MgCuSiO4 in Imma by MACE-MPA-0 (machine-learned potential) → Hill shear modulus 64.53 GPa, VRH Young's modulus 169.2 GPa, ω_max(Γ) of the simulation cell 674.9 1/cm, ν (Hill average) 0.311, longitudinal wave speed c_L in a polycrystal 7.388 km s⁻¹, transverse wave speed c_T in a polycrystalline solid 3.870 km s⁻¹
Ba2SiO2S2 in P21/m, Cl-on-S substitution (5-fold site), 1 in 8 by DFT (PBEsol) → ΔE_sub 0.88 eV
Ti6Co2NiPd3 intermetallic in Cmmm by mBEEF → DOS within ~0.4 eV of E_F 1.137 states/eV per atom
cesium fluoroborate in Pnma by DFT-LDA → calculated VBM–CBM gap 7.29 eV